Calculated properties

[optB88-vdW//rev-vdW-DF2] the reaction Al(CH3CH(CH2)CH3)I2* → Al(CH3CH(CH2)CH3)I* + I* on Al-terminated Al3Ti(110) (remark: the same calculation in rev-vdW-DF2 missed its lab check; an adsorbate has partly split): activation barrier from the adsorbed reactant = 0.06 eV
[scalar-relativistic MP2] Ca + Au system (two neutral atoms in free space), lowest-lying state found, central collision (b = 0), energy in the centre-of-mass frame (remark: not checked against measurements): distance of closest approach (at 1 eV) = 1.935 Å, distance of closest approach (at 3 eV) = 1.828 Å, distance of closest approach (at 10 eV) = 1.622 Å, distance of closest approach (at 30 eV) = 1.380 Å, distance of closest approach (at 100 eV) = 1.102 Å
[r2SCAN+rVV10 on rescaled PBEsol geometries] Al1 Ni1 [Pm-3m, no. 221], surface step running in the [011] direction on the (100) facet with aluminum termination, from the stepped (5 -1 1) surface with 10.1 Å wide terraces, unreconstructed steps one layer high, edge termination most favoured by PBEsol at the middle of the chemical potential range, with 7-coordinate Al as its most undercoordinated atom, 1 Al missing per step period compared with the crystal and its terraces (remark: such dipoles came out smaller than the few measured ones): step dipole moment per period (positive if it lowers the work function) = -0.173 D
[HSE06 (relaxed in HSE06)] single H trapped at an O vacancy in amorphous In–Zn–O with an In:Zn cation ratio of 1:5, EF at the CBM, chemical potentials referenced to ½O2 and ½H2 (remark: a learned potential made the glass; not checked against measurements; some of its traps are shallow in r2SCAN, and may ionise in a larger cell): standard deviation over sites of the formation energy (charge -1) = 0.56 eV
[rev-vdW-DF2] NH3 adsorbed on NH-precovered Ir(111) with 5.8 NH per nm², surface cell area 1.03 nm²: net Bader charge on the adsorbate = 0.16 e, work function change on adsorption = -0.62 eV, highest harmonic wavenumber of the adsorbate = 3428 cm-1
[LAK on r2SCAN geometries] InGaZnO4 with an amorphous structure, Ga atom (bonded to 5 O; 2.79 Å from the defect) at interstitial H (charge -1; as H on metal; nearest metals In at 1.9 Å, In at 1.9 Å, Ga at 2.8 Å, Ga at 2.8 Å and Zn at 3.2 Å) (remark: such values missed their lab check; a learned potential made the glass; usually not the lowest form at this charge; includes a lasting rearrangement of the glass): quadrupole coupling C_Q of ⁷¹Ga = 11.5 MHz
[HSE06 on r2SCAN geometries] C2/m β-Ga2O3 with 8.33% Tl-for-Ga substitution (3.2×10²¹ dopants per cm³), dopants: neutral and periodic, site neighbors: 6 O, lattice: undoped r2SCAN, site symmetry: m, SOC: off (remark: not checked against measurements): shift of the valence band edge on doping (aligned at the host's cores) = 0.011 eV, spectral weight kept by the valence band edge = 70 %, share of the valence band edge on Tl = 2.9 %, shift of the conduction band edge on doping (aligned at the host's cores) = -0.315 eV, spectral weight kept by the conduction band edge = 93 %, share of the conduction band edge on Tl = 16 %
[r2SCAN+rVV10] [AlMe2(OiPr)]2 adsorbed on bare Cu(111), non-dissociative adsorption, θ = 0.67 nm⁻²: net Bader charge on the adsorbate = 0.04 e, work function change on adsorption = -0.65 eV